Simulation summary

1. hydroxylated α-Al2O3(0001), with 15.3 bridging OH per nm², reaction O-Ti(OiPr)3* + H2O → O-Ti(OH)(OiPr)2* + iPrOH (co-reactant's ligand exchange; following O-H* + Ti(OiPr)4 → O-Ti(OiPr)3* + iPrOH; the grafted Ti is bonded to one O and two OH of the surface), 1.37 nm² cell: r2SCAN+rVV10 ε_HOMO of the starting slab relative to the vacuum level -5.88 eV, lowest unoccupied eigenvalue of the slab prior to the step (E_vac = 0) -1.59 eV, Δμz per cell at the TS relative to the surface before reaction (z along the outward normal) -0.08 e Å
2. Si(100)-(2×1) with every dimer capped by one NH2 and one H, the NH2 groups aligned on one side of the row, Si atom (in H2ISi; bonded to 2 H and I, and to N of the surface) of reacted SiH2I2 (split into H2ISi (on N) and I (with no bond to the surface)), adsorption density 0.85 nm⁻²: PBEsol ΔSCF on r2SCAN+rVV10 geometries (remark: not checked against measurements; other products may be lower) Si 2p3/2 binding energy minus that of Si coordinated by 2 H and 2 I in gas-phase SiH2I2 -1.78 eV
3. cubic diindium trioxide, Te incorporated on the O sublattice, total magnetization (μB): 1 for q = +5, 0 for q = +4: r2SCAN (remark: one charge is never the lowest (negative U); it has rearranged away from the named sites; an unsure charge correction; one charge would lose its carrier to a band; such values missed their lab check) relaxation energy in charge state +5, from the equilibrium geometry of charge state +4 0.75 eV, SHR in charge state +5, from the geometry of charge state +4 23, effective phonon energy ħΩ in charge state +5, along the +5/+4 configuration coordinate 26 meV, relaxation energy in charge state +4, from the equilibrium geometry of charge state +5 0.86 eV, SHR in charge state +4, from the geometry of charge state +5 25, effective phonon energy ħΩ in charge state +4, along the +5/+4 configuration coordinate 29 meV
4. zinc-blende gallium monoarsenide (F-43m, cubic), C interstitial defect, ground-state configuration in each charge state: r2SCAN P_min (q = +1, EF at VBM), lowest principal value of the elastic dipole tensor Pij (P > 0 for expansion) -2.1 eV, middle eigenvalue of the elastic dipole tensor, charge state +1, EF at the valence band maximum (positive for lattice expansion) 7.5 eV, maximum principal elastic dipole, charge +1, EF − E_VBM = 0 (positive for expansion) 15.5 eV
5. beta-Ga2O3 (C2/m), In on Ga's site next to S on O's site, charge +1, spin 1/2, on the O site with 3 Ga at a mean 1.91 Å and the Ga site with 6 O at a mean 2.00 Å, about C1 symmetry, nucleus: Ga with 4 O at 1.81 to 1.89 Å, 2.88 Å from the atom with the most spin: PBEsol on HSE06 geometries (remark: this charge is never the stable one) ⁶⁹Ga nuclear quadrupole coupling eQV_zz/h 18.4 MHz, ∫(ρ↑ − ρ↓) dV over the atom's Voronoi cell -0.002 electrons
6. hydrogen-covered Si(001) (2×1 reconstruction, lateral strain −3.0%), neutral In atom on Si's site, cell area 2.22 nm²: r2SCAN+rVV10 (remark: its k-points omit Γ, so the gap may be too wide) highest occupied level of the slab (with In in the fourth atomic layer (between the dimer rows), relative to vacuum) -4.71 eV, lowest unoccupied level of the slab (with In in the fourth atomic layer (between the dimer rows), relative to vacuum) -4.58 eV, highest occupied level of the slab (with In in the fourth atomic layer (under a dimer row), relative to vacuum) -4.74 eV, lowest unoccupied level of the slab (with In in the fourth atomic layer (under a dimer row), relative to vacuum) -4.62 eV
7. molybdenum (Mo) (Im-3m, cubic), ordered alloy with Sn substituting for 1 of 16 Mo atoms, Mo15Sn (Pm-3m), neutral cell, [100] uniaxial tension with lateral and shear stresses relaxed: r2SCAN transverse strain perpendicular to the loading direction and to [010] at 1% tensile strain -0.3 %, transverse strain perpendicular to the loading direction and to [010] at 2.5% tensile strain -0.7 %, transverse strain perpendicular to the loading direction and to [010] at 5% tensile strain -1.4 %, transverse strain perpendicular to the loading direction and to [010] at 7.5% tensile strain -2.1 %, transverse strain perpendicular to the loading direction and to [010] at 10% tensile strain -2.8 %, transverse strain perpendicular to the loading direction and to [010] at 12.5% tensile strain -3.7 %
8. V_O defect in the interface region of a-La2O3 on a-SiO2, d_int = 6.0 Å (in a-SiO2, from interface #1): HISS (remark: one site in one model; a metastable level in HSE06; the same calculation in HSE06 missed its lab check) ε(+2/+1) − E_VBM, a-La2O3 1.08 eV, ε(+1/0) − E_VBM, a-La2O3 0.35 eV, ε(-1/-2) − E_VBM, a-La2O3 4.98 eV